First-principles data

MACE-MPA-0 (machine-learned potential) predicts that Cs2ScRuO6 [Fm-3m] (remark: without LO-TO splitting) has a top zone-centre optical mode of 637 1/cm. RPA@r2SCAN predicts that VMo2 [P-3m1] has an energy per atom referenced to the I4/mmm structure of -28.95 meV per atom. DFT (PBEsol) gives La3Pt2AuIn3 [P-62m] a volume of 24 Å³ per atom. vdW-DF2 gives Hf3Fe4Sn [R-3m] (fixed Hf3Fe4Al cell) (remark: doubtful: the gap is so narrow that the bands may be crossed or inverted) a calculated E_g of 0.1 eV. PET-OMat-S (machine-learned potential) gives In5GaAl2Sb8 [Cm] (remark: doubtful: it relaxed to a cell whose proportions differ from the given one's by over 8%; without LO-TO splitting) a top zone-centre optical mode of 221 1/cm. MACE-MPA-0 (machine-learned potential) predicts that Li2HgSiSe4 [I-42m] has a volume of 25 Å³ per atom. DFT (PBEsol) predicts that CdZrN2 [P3m1] (fixed ZnZrN2 cell) has a conduction-band effective mass of 0.42 mₑ. DFT (LDA) predicts that SnSi2 [I4/mmm] has a DOS within ~0.2 eV of E_F of 0.465 states/eV per atom and an average electron speed at the Fermi level of 12.31 10⁵ m/s. DFT (r2SCAN) predicts that hcp copper (+4.5% biaxial strain parallel to (0001), zero out-of-plane strain) has a calculated E_g of 0.0 eV. As measured, unstrained Cu (phase not stated) has a band gap of 0 eV (a metal, no gap). rSCAN gives Cs4RuO4 [C2/m] (remark: doubtful: it includes the strain energy of another functional's geometry) an E_form of -1.3 eV per atom. MACE-MPA-0 (machine-learned potential) predicts that Nb3PbO6 [P6322] has a volume of 15 Å³ per atom. GW (G₀W₀@r2SCAN) gives LiNbWO6 [P-421m] a calculated E_g of 3.9 eV.